According to ωB97X-D3(BJ), gaseous RhCp(CO)(PF3)⁺ (doublet, cation of: carbonyl(cyclopentadienyl)(trifluorophosphine)rhodium) has a Hirshfeld spin population on the carbonyl ligand of 0.06 and a Hirshfeld spin population on the trifluorophosphine ligand of 0.05.

According to ωB97X-D3(BJ), gaseous IrCp(CO)(NH3)⁺ (doublet, cation of: ammine(carbonyl)(cyclopentadienyl)iridium) has a Hirshfeld spin population on the carbonyl ligand of 0.11 and a Hirshfeld spin population on the ammine ligand of 0.04.

According to ωB97X-D3(BJ), gaseous IrCp(CO)(CNMe)⁻ (doublet, anion of: carbonyl(cyclopentadienyl)(methyl isocyanide)iridium) (remark: the ion is at best metastable) has a Hirshfeld spin population on the carbonyl ligand of 0.01 and a Hirshfeld spin population on the methyl isocyanide ligand of 0.67.

At the ωB97X-D3(BJ) level, gaseous RhCp(CO)(PH3)⁺ (doublet, cation of: carbonyl(cyclopentadienyl)(phosphine)rhodium) shows a Hirshfeld spin population on the carbonyl ligand of 0.06 and a Hirshfeld spin population on the phosphine ligand of 0.04.

At the ωB97X-D3(BJ) level, gaseous WCp(CO)(NO)⁻ (doublet, anion of: carbonyl(cyclopentadienyl)(nitrosyl)tungsten) shows a Hirshfeld spin population on the carbonyl ligand of 0.01 and a Hirshfeld spin population on the nitrosyl ligand of -0.09.

At the ωB97X-D3(BJ) level, gaseous RhCp(CO)(OH2)⁺ (doublet, cation of: aqua(carbonyl)(cyclopentadienyl)rhodium) shows a Hirshfeld spin population on the carbonyl ligand of 0.05 and a Hirshfeld spin population on the aqua ligand of 0.03.